{"formula": "YTiSbO6", "sg": "P312", "case": "(2-1-12)-oriented surface, against: Si", "xc": "band alignment (HSE06, as a correction to r²SCAN+rVV10)", "remark": "about 0.7 eV less on a face of like energy", "VBO relative to Si (HSE06, lowest-energy facet, positive for a VBM below that of Si) [eV]": 3.04}
{"formula": "K2TeO3", "sg": "P-3", "case": "(0001)-oriented surface, against: Si", "xc": "band alignment (HSE06, as a correction to r²SCAN+rVV10)", "remark": "about 0.6 eV more on a face of like energy", "VBO relative to Si (HSE06, lowest-energy facet, positive for a VBM below that of Si) [eV]": -0.83, "lower of the electron and hole barrier heights from silicon calculated with HSE06 [eV]": -0.83}
{"formula": "GaVI2Br", "sg": "Cmcm", "case": "(0 1 0)-oriented surface", "xc": "band alignment (HSE06, as a correction to r²SCAN+rVV10)", "remark": "about 0.6 eV less on a face of like energy; the crystal distorts in a learned potential", "VBO relative to Si (HSE06, lowest-energy facet, positive for a VBM below that of Si) [eV]": 0.68}